First-principles data

r²SCAN+rVV10 run on Sn3Hg4PbLi8Te16 [Pm, no. 6] finished: cell volume per atom = 32.6 Å³ per atom